DFT results

Ti3WRu4 (R-3m), (11-20) facet, slab thickness = 6.5 Å by hybrid DFT (HSE06) -> electronic DOS in a window of about ±0.2 eV centered on the Fermi energy 0.536 states/eV per atom
Ta3W4Mo2 (P-3m1), (0001) facet, slab thickness = 16.5 Å by DFT (PBEsol) -> electronic DOS in a window of about ±0.2 eV centered on the Fermi energy 0.664 states/eV per atom
YScRuAg (P4mm), (110) facet, slab thickness = 7.0 Å by hybrid DFT (HSE06) -> electronic DOS in a window of about ±0.2 eV centered on the Fermi energy 0.587 states/eV per atom
RhAuCu2 (P4/mmm), (110) facet, slab thickness = 5.8 Å by DFT (LDA) -> electronic DOS in a window of about ±0.2 eV centered on the Fermi energy 1.206 states/eV per atom
HfZrRuRh (F-43m), (110) facet, slab thickness = 6.9 Å by HLE17 (remark: doubtful) -> electronic DOS in a window of about ±0.2 eV centered on the Fermi energy 0.692 states/eV per atom
BaZn2Si2 (I4/mmm), (100) facet, slab thickness = 6.7 Å by r2SCAN+SOC -> electronic DOS in a window of about ±0.2 eV centered on the Fermi energy 0.311 states/eV per atom
CaMnFeSi2 (I-4m2), (100) facet, slab thickness = 3.8 Å by DFT (PBEsol) (remark: doubtful) -> electronic DOS in a window of about ±0.2 eV centered on the Fermi energy 0.605 states/eV per atom, spin polarization ratio near the Fermi energy 8.34 %
CoPt3Ni2 (Cmmm), (010) facet, slab thickness = 11.4 Å by DFT (PBEsol) -> electronic DOS in a window of about ±0.2 eV centered on the Fermi energy 1.306 states/eV per atom, spin polarization ratio near the Fermi energy -54.37 %, max. atomic spin moment ms 2.085 μ_B
CdSb2 (P-3m1), (0001) surface, 5.5 Å film by DFT (PBEsol) (remark: doubtful) -> electronic DOS in a window of about ±0.2 eV centered on the Fermi energy 0.816 states/eV per atom
MgScZr (P4/nmm), (100) facet, slab thickness = 8.0 Å by HISS -> electronic DOS in a window of about ±0.2 eV centered on the Fermi energy 0.872 states/eV per atom
MoRu7 (P-6m2) by HISS -> electronic DOS in a window of about ±0.2 eV centered on the Fermi energy 0.668 states/eV per atom
ordered Hf0.5Ti0.5Ni (R-3m) by DFT (LDA) -> electronic DOS in a window of about ±0.2 eV centered on the Fermi energy 0.812 states/eV per atom, Fermi-surface average of vF 2.141 10⁵ m/s
ScNbSi (P4/nmm), (100) facet, slab thickness = 3.8 Å by optB86b-vdW -> electronic DOS in a window of about ±0.2 eV centered on the Fermi energy 1.112 states/eV per atom
Pd4AuZn5 (P4/mmm), (110) facet, slab thickness = 6.1 Å by r2SCAN+rVV10+SOC (remark: doubtful) -> electronic DOS in a window of about ±0.2 eV centered on the Fermi energy 0.283 states/eV per atom
Ca2Ag, (10-10) slab, about 7 Å thick, with magnesium in place of the outermost calcium by hybrid DFT (HSE06) -> electronic DOS in a window of about ±0.2 eV centered on the Fermi energy 0.604 states/eV per atom
CoMnS3 (P21/m), (010) facet, slab thickness = 9.8 Å by DFT (LDA) (remark: doubtful) -> electronic DOS in a window of about ±0.2 eV centered on the Fermi energy 0.655 states/eV per atom, spin polarization ratio near the Fermi energy -8.58 %, max. atomic spin moment ms 1.841 μ_B
Y2ZrIr3 (P63/mmc), (10-10) facet, slab thickness = 14.6 Å by r2SCAN+SOC -> electronic DOS in a window of about ±0.2 eV centered on the Fermi energy 0.582 states/eV per atom
Fe4Ni5 (Immm), (010) facet, slab thickness = 17.6 Å by DFT (r2SCAN) -> electronic DOS in a window of about ±0.2 eV centered on the Fermi energy 0.763 states/eV per atom, spin polarization ratio near the Fermi energy -59.07 %, max. atomic spin moment ms 3.181 μ_B
Ir5ZnAl4 (P4/mmm) by DFT (PBEsol) -> electronic DOS in a window of about ±0.2 eV centered on the Fermi energy 0.135 states/eV per atom, G_VRH 132.3 GPa, Young's modulus (Voigt–Reuss–Hill average) 336.4 GPa, elastic stiffness coefficient c11 412.2 GPa, elastic stiffness coefficient c12 162.5 GPa, elastic stiffness coefficient c13 164.7 GPa
Fe4CoPdNi2 (I4mm), (100) facet, slab thickness = 5.4 Å by DFT (PBEsol) -> electronic DOS in a window of about ±0.2 eV centered on the Fermi energy 1.038 states/eV per atom, spin polarization ratio near the Fermi energy -62.51 %, max. atomic spin moment ms 2.996 μ_B
VHf2TaC4 (R-3m) by DFT (r2SCAN) -> electronic DOS in a window of about ±0.2 eV centered on the Fermi energy 0.309 states/eV per atom
Pt4NiCu4 (I4/mmm), (001) facet, slab thickness = 5.5 Å by DFT (LDA) -> electronic DOS in a window of about ±0.2 eV centered on the Fermi energy 1.255 states/eV per atom, spin polarization ratio near the Fermi energy -11.74 %, max. atomic spin moment ms 0.922 μ_B
UPt (Cmcm) by DFT (r2SCAN) -> electronic DOS in a window of about ±0.2 eV centered on the Fermi energy 1.631 states/eV per atom, Fermi-surface average of vF 1.930 10⁵ m/s, spin polarization ratio near the Fermi energy 52.51 %
LuIrSn (P-62m), (10-10) facet, slab thickness = 19.3 Å by DFT (r2SCAN) (remark: doubtful) -> electronic DOS in a window of about ±0.2 eV centered on the Fermi energy 0.608 states/eV per atom